DFT results

When tetragonal InIrLi2 (space group I4/mmm) is calculated with PET-OMat-S (machine-learned potential) (remark: without LO-TO splitting), the highest optical phonon frequency at Γ is 406 cm⁻¹.